Simulation summary

PtZn7Ag (Fmm2); HISS; calculated band gap: 0.00 eV
scandium nickel aluminum silicide (Sc<sub>2</sub>NiAl<sub>4</sub>Si<sub>2</sub>) (I4/mmm, no. 139); HSE06; calculated band gap: 0.00 eV
intermetallic TbPdIn (P-62m, no. 189); HISS; calculated band gap: 0.00 eV
francium tin iodide (Fr<sub>2</sub>SnI<sub>4</sub>), (100) surface slab, about 9 Å thick (on the ordered crystal's own axes); PBEsol; calculated band gap: 1.18 eV
intermetallic Ta<sub>5</sub>W<sub>4</sub> (I4/mmm, no. 139), (1 1 0)-oriented surface, 13.7 Å film; HSE06; calculated band gap: 0.00 eV
intermetallic HfAu<sub>5</sub> (C2/m, no. 12), (1 0 0)-oriented surface, 8.8 Å film; HSE06; calculated band gap: 0.00 eV
Ti4RhCo (P4/mmm), (101) surface, 11.4 Å film; PBEsol (remark: doubtful: the cell isn't fully relaxed); calculated band gap: 0.00 eV
Mg<sub>2</sub>STe (R3m, no. 160), (11-20)-oriented surface, 12.8 Å film; HSE06; calculated band gap: 2.99 eV
intermetallic WPt<sub>3</sub>Ni, (010) surface slab, about 14 Å thick (on the ordered crystal's own axes), with Ir for the outermost Pt; HSE06; calculated band gap: 0.00 eV
PbSiGe2 (Amm2); HSE06; calculated band gap: 0.00 eV
CaHfO3 (R-3), (11-20) surface, 8.3 Å film; r2SCAN; calculated band gap: 4.41 eV
intermetallic La<sub>2</sub>Rh<sub>2</sub>Ga (Cmce, no. 64), (1 1 0)-oriented surface, 7.6 Å film; HSE06; calculated band gap: 0.00 eV
intermetallic LaRhGa<sub>3</sub> (I4mm, no. 107); HISS; calculated band gap: 0.00 eV
CdAg<sub>2</sub>SiS<sub>3</sub>Se (Cm, no. 8), (0 1 0)-oriented surface, 3.9 Å film; HISS+SOC; calculated band gap: 3.32 eV
scandium palladium arsenide (ScPd<sub>7</sub>As<sub>2</sub>) (I4/mmm, no. 139), (1 0 0)-oriented surface, 4.0 Å film; r2SCAN+D3(BJ); calculated band gap: 0.00 eV
intermetallic CaMg<sub>2</sub>Zn<sub>9</sub> (C2/m, no. 12), (1 0 0)-oriented surface, 4.2 Å film; HSEsol; calculated band gap: 0.00 eV
intermetallic PdNi<sub>5</sub> (P-6m2, no. 187), (11-20)-oriented surface, 7.6 Å film; r2SCAN; calculated band gap: 0.00 eV
intermetallic RuNiCu<sub>2</sub> (R3m, no. 160), (11-20)-oriented surface, 3.9 Å film; HSE03; calculated band gap: 0.00 eV
Sc<sub>6</sub>SeS<sub>5</sub> (C2/m, no. 12), (0 1 0)-oriented surface, 11.0 Å film; HSE06; calculated band gap: 0.00 eV
La<sub>2</sub>LiO<sub>3</sub>H (Immm, no. 71), (0 1 0)-oriented surface, 7.5 Å film; N12-SX; calculated band gap: 3.79 eV
cesium vanadium molybdenum oxide (CsVMo<sub>2</sub>O<sub>8</sub>) (P-3m1, no. 164), (10-10)-oriented surface, 4.9 Å film; HSE06; calculated band gap: 2.13 eV
titanium niobium molybdenum nitride (TiNbMo<sub>2</sub>N<sub>4</sub>) (P-6m2, no. 187), (11-20)-oriented surface, 5.7 Å film; PBEsol; calculated band gap: 0.00 eV
Cs2Tl3IBr4 (Cm); optB88-vdW; calculated band gap: 2.88 eV
Al<sub>4</sub>GaAsSb<sub>4</sub> (R3m, no. 160), (11-20)-oriented surface, 6.4 Å film; HSE06; calculated band gap: 0.64 eV
cesium aluminum chloride (Pnma, no. 62); LDA; calculated band gap: 4.96 eV
OsSbTe (P2<sub>1</sub>/c, no. 14), (1 1 0)-oriented surface, 8.9 Å film; HSE03; calculated band gap: 0.00 eV
yttrium scandium indium nitride (YScInN<sub>3</sub>) (P4/nmm, no. 129); HSE06; calculated band gap: 1.65 eV
CoAgCs<sub>2</sub>I<sub>2</sub>Cl<sub>4</sub> (C2/m, no. 12); HSE06; calculated band gap: 1.92 eV
titanium iron arsenide (TiFeAs) (P-62m, no. 189); optB88-vdW; calculated band gap: 0.00 eV
NbIr (P4/mmm), (101) surface, 11.4 Å film; r2SCAN; calculated band gap: 0.00 eV [experiment: bulk NbIr (phase not stated): band gap = 0 eV (a metal, no gap)]
tin tungsten molybdenum sulfide (SnWMoS<sub>6</sub>) (Cm, no. 8); HISS+SOC; calculated band gap: 1.05 eV
rhodium zinc antimonide (RhZnSb) (F-43m, no. 216), (1 1 0)-oriented surface, 4.3 Å film; HSE06; calculated band gap: 0.00 eV